TiTa$_{2}$W$_{3}$ (P2/m, no. 10), (100) surface, 5.6 Å thick film | DFT (PBE) | electron work function 3.8 eV
BGaAlP$_{3}$ (Imm2, no. 44), (010) surface, 5.4 Å thick film | PBE+D3 | electron work function 5.2 eV
WC-type tungsten mononitride, (11$\bar{2}$0) surface, 8.5 Å thick film | DFT (PBE) | electron work function 4.4 eV; vs observed: WN (phase not stated): work function 5 eV
CoCu$_{2}$ (C2/m, no. 12), (100) surface, 6.1 Å thick film | DFT (PBEsol) | electron work function 5.1 eV